Computed values

CaScNi2Ga2 (space group #164) | PBEsol | c33 92.89 GPa | c44 27.72 GPa | polycrystalline Poisson's ratio ν (Hill average) 0.326 | longitudinal wave speed c_L in a polycrystal 4.675 km/s | aggregate shear-wave velocity V_S 2.375 km/s | Θ_D (elastic) 305.8 K
SrMgAsO4F (space group #15) | HSE06 | calculated min. direct gap 6.208 eV